monoclinic CoSbTe (P2/m, #10) by r2SCAN meta-GGA => net magnetization 0.07 μB per atom
P4O6Se (P21/c) by r²SCAN+rVV10 => convex hull distance ΔE_hull 149 meV per atom, energy of cohesion 4.61 eV per atom, theoretical density 2.82 g cm⁻³
tetragonal Al4In3AuBa2 (P-4m2, #115) by r2SCAN meta-GGA => mean Ba Bader volume 27.5 Å³, mean Au Bader volume 32.6 Å³, mean In Bader volume 31.7 Å³, mean Al Bader volume 18.2 Å³
monoclinic LaPI (C2/m, #12) by r²SCAN+rVV10 => electron band mass 1.40 m₀